PET-OMAD-S (machine-learned potential) predicts that ZrNb2MoB4 in R-3m has a softest optical mode frequency at q = 0 (negative if unstable) of 138.7 cm⁻¹.
PET-OMat-S (machine-learned potential) predicts that orthorhombic Al5Ni2Cu2Si3 in Fmm2 has a softest optical mode frequency at q = 0 (negative if unstable) of 137.0 cm⁻¹.